DFT results

We ran r2SCAN on FeMnCo2Pd8 (P-31m) and found that its formation energy is -0.10 eV/atom. When SiCoGe (#62) is calculated with PBEsol+DMFT, the largest lasting moment of a d shell in the paramagnet is 0.139 μB, the largest instantaneous moment of a d shell is 1.338 μB and the mass enhancement of the quasiparticles is 1.264. When intermetallic MnCo<sub>5</sub>Ga<sub>2</sub> (#139) is calculated with PET-OMat-S (machine-learned potential), the shear modulus (Hill average) is 73.13 GPa, the Young's modulus (Hill average) is 190.5 GPa, the elastic constant C11 is 291.4 GPa, the elastic constant C12 is 47.34 GPa, the elastic constant C13 is 139.9 GPa and the elastic constant C33 is 210.1 GPa. When AgLi<sub>2</sub>IrH<sub>6</sub> (silver lithium iridium hydride) (#164) (+1% biaxial strain in (0001), no Poisson relaxation) is calculated with PBEsol, the theoretical band gap is 1.70 eV.